DFT results

Formula & Case & Theory & Remark & Result \\
\hline
polar orthorhombic (Pca21) Hf0.5Zr0.5O2 with Sr on 6.25% of the cation sites and compensating vacancies on 3.12% of the O sites & (001) film at -2% biaxial strain, one quasi-random Hf15Zr15Sr2O62 cell, uniform polarization reversal with the polar and spacer layers swapping roles & HSE06 on r2SCAN+rVV10 geometries & - & calculated band gap (at the transition state) 5.2 eV \\
baddeleyite-type HfO2 & Mg atom occupying a Hf lattice site complexed with a vacancy on the O sublattice, 3-fold Hf-coordinated O site, mean distance 2.08 Å, total magnetic moment 0 μB for q = +2 and 1 μB for q = +1 & r2SCAN meta-GGA & one charge is never the lowest (negative U); one vibration describes it poorly; such values missed their lab check & effective phonon energy (charge +2, along the +2/+1 configuration coordinate) 67 meV; Huang Rhys factor (charge +1, from the geometry of charge +2) 130; effective phonon energy (charge +1, along the +2/+1 configuration coordinate) 28 meV \\
(101) surface of α-cristobalite SiO2 with 4.9 Q³ silanols per nm² & reaction O-Si(NMe2)3* + H2O → O-Si(NMe2)2(OH)* + HNMe2 (co-reactant's ligand exchange; following O-H* + Si(NMe2)4 → O-Si(NMe2)3* + HNMe2; the grafted Si is bonded to one O of the surface), 1.63 nm² supercell & HSE06-D3(BJ)//r2SCAN+rVV10 with a ωB97M-V cluster correction & not checked against measurements & adsorption energy before reaction (negative if bound) -0.67 eV; reaction energy (from the separated reactants to the separated products) -0.41 eV; reaction energy (from the separated reactants to the adsorbed products, before desorption) -0.82 eV; desorption energy of the gaseous product 0.41 eV \\
GaN & As atom occupying a N lattice site complexed with a Be atom occupying a Ga lattice site, charge 0, spin 1/2, about Cs symmetry, nucleus: Ga with 3 N at 1.92 to 1.94 Å and 1 As at 2.30 Å, 2.3 Å from the atom with the most spin, mean of 2 alike & PBEsol on HSE06 geometries & the isotropic part lacks core polarization & isotropic ⁶⁹Ga hyperfine coupling a -20.6 MHz; axial ⁶⁹Ga hyperfine coupling b (A∥ = a + 2b) 4.93 MHz \\
the aqueous oxidation of the Ga-P bond of Ga(OH)2(H2O)-PH2 (a cluster model of GaP) by H2O2 & no further explicit waters, etchant at 1 mol/L, multistep oxidation & r2SCAN-D4/SMD//B3LYP-D4 & this method missed its lab check; B3LYP-D4 and ωB97M-V disagree, so the saddle may be misplaced; the metal has fewer neighbors than in many solids, so may react far more easily than its film; the metal may hold too few waters; ωB97M-V's barriers on metals are below measured ones & Gibbs energy barrier at 25 °C (largest rise from the reactants or any minimum reached first) 66.6 kJ/mol; log10 of the Eyring rate per bond in s⁻¹ (25 °C, 1 mol/L of etchant) 1.1 \\
substrate-free (0001) slab of 6 cation planes cut from hexagonal La2O3 (space group P-3m1) & indexed on a 3.9 × 3.9 × 6.1 Å cell, 2×2 cell, bare, doped with 1 Hf for La and 1 N for O per 53 Å² cell, dopants in the second cation layer & r2SCAN+rVV10 & not checked against measurements & shortest distance from Hf to N 2.08 Å; mean change in the bond vectors far from the dopants 0.03 Å \\
reaction Mo((CH3)3CN)2(N(CH3)2)2* → Mo(CH3C(CH2)(CH3)N)((CH3)3CN)(N(CH3)2)2* + H* on Mo(321) precovered with 7.8 H per nm² & surface cell area 1.67 nm² & harmonic transition-state theory on r2SCAN+rVV10//rev-vdW-DF2 & the same calculation in rev-vdW-DF2 missed its lab check on clean surfaces' barriers; may be too fast, as any rise to the separated fragments isn't counted & log10 of the forward rate constant in s⁻¹ (200 °C) 7.1; log10 of the forward rate constant in s⁻¹ (300 °C) 8.0; log10 of the forward rate constant in s⁻¹ (400 °C) 8.7; log10 of the reaction probability per collision from the gas (300 °C, if the layer doesn't block it) 0.0 \\
N vacancy with 2 H atoms added near the interface between Al2O3 and Al0.25Ga0.75N(0001) & 1.5 Å deep in Al0.25Ga0.75N, interface 1, Ga-face (0001) Al0.25Ga0.75N/Al2O3 & r2SCAN meta-GGA & one site in one model; one charge is only metastable; the same calculation in HSE06 missed its lab check & transition level above valence band of Al0.25Ga0.75N (-1/-2) 3.87 eV; transition level above valence band of Al0.25Ga0.75N (-2/-3) 4.00 eV \\